Simulation summary

compound & symmetry & case & functional & result \\
\hline
ferroelectric lithium tantalate & - & Ga substitutional on Ta, 25% Ga doping & PBEsol & net spin moment of the cell 2 μB; largest spin moment on one atom 0.530 μB \\
Ba2SiO2S2 & P21/m & - & MS-PBEl & mean electron mass 0.82 electron masses \\